crystal, symmetry, system, functional, remark, principal ¹¹B hyperfine coupling constant of smallest magnitude [MHz], ¹¹B principal hyperfine component A2 (intermediate in magnitude) [MHz], largest-magnitude principal value of the ¹¹B hyperfine tensor [MHz], core polarisation term of the ¹¹B isotropic HFCC [MHz]
h-BN, "P6₃/mmc, hexagonal", "complex of substitutional C on the B site and substitutional C on the B site, at the measured lattice, charge +1, spin 1/2, about C2v symmetry, nucleus: B with 3 N at 1.42 to 1.52 Å, 2.49 Å from the atom with the most spin", HSE06, in a test radical the isotropic part was over 25% off the all-electron value, 1.28, 1.99, 2.44, -0.29